Simulation summary

Compound, Space group, System, Theory, Result
Pd2 Sr1 Zn1, No. 12, "neutral zinc-on-palladium antisite defect (ZnPd), 36 atoms/cell", vdW-DF2, density of states within about 0.4 eV of the Fermi energy 0.350 states/eV per atom
SnGe9, I-4m2, "Bi substituting for Sn, 1 in 5", LDA, density of states within about 0.4 eV of the Fermi energy 0.164 states/eV per atom
B2 cobalt monosilicide, -, -, r²SCAN+rVV10, density of states within about 0.4 eV of the Fermi energy 0.501 states/eV per atom; spin polarisation near the Fermi level -64.40 %; max. atomic spin moment ms 0.956 μB
N1 Ti4, No. 65, -, TM, density of states within about 0.4 eV of the Fermi energy 0.842 states/eV per atom